Simulation summary

ordered Sc$_{0.75}$Al$_{0.25}$N (C2/m), (001)-plane biaxial strain: -2.4%, cell clamped out of plane
functional: PBEsol
strain energy E$_s$: 22.21 meV atom⁻¹
average in-plane stress (tensile positive): -15.00 GPa